First-principles data

* Bi<sub>2</sub>(SeO<sub>3</sub>)<sub>2</sub>(SeO<sub>4</sub>) [C2/c], (110) facet: r2SCAN γ<sub>surf</sub> 0.30 J/m²
* Fe<sub>3</sub>Pd<sub>4</sub>Cu [P4/mmm], (001) facet: r2SCAN γ<sub>surf</sub> 1.90 J/m²
* TiCoPt [P4/nmm], (110) facet: r2SCAN γ<sub>surf</sub> 1.80 J/m²
* Nb<sub>3</sub>N<sub>2</sub> [R-3c], (10-14) facet: r2SCAN γ<sub>surf</sub> 2.56 J/m²
* Fe<sub>6</sub>Ge<sub>5</sub> [C2/m], (001) facet: r2SCAN γ<sub>surf</sub> 1.29 J/m²
* ordered AgI<sub>1.5</sub>Br<sub>0.5</sub> [P-1], (021) facet: r2SCAN+rVV10 γ<sub>surf</sub> 0.25 J/m²
* LiMnO4·3H2O [P63mc], (10-12) surface, no spin: r2SCAN+rVV10 γ<sub>surf</sub> 0.36 J/m²
* Sc<sub>2</sub>FeSi<sub>2</sub> [C2/m], (20-1) facet: r2SCAN γ<sub>surf</sub> 1.28 J/m²
* spinel zinc ferrite [Fd-3m], (100) facet: r2SCAN+U (remark: may be polar) γ<sub>surf</sub> 1.53 J/m²
* Ti<sub>2</sub>Pd<sub>2</sub>Cu [Cmcm], (010) facet: r2SCAN γ<sub>surf</sub> 1.65 J/m²
* Ca<sub>2</sub>Pt<sub>6</sub>Si<sub>3</sub> [P-62m], (21-30) facet: r2SCAN γ<sub>surf</sub> 1.34 J/m²
* La<sub>2</sub>ZnSb<sub>4</sub> [P-4m2], (111) facet: r2SCAN+rVV10 γ<sub>surf</sub> 0.78 J/m²